DFT results

Compound & Space group & Theory & Elastic constant C$_{11}$ [GPa] & Elastic constant C$_{12}$ [GPa] & Elastic constant C$_{44}$ [GPa] \\
\hline
PtLi7 & Fm-3m & SevenNet-l3i5 (machine-learned potential) & 17.47 & 19.72 & 16.45 \\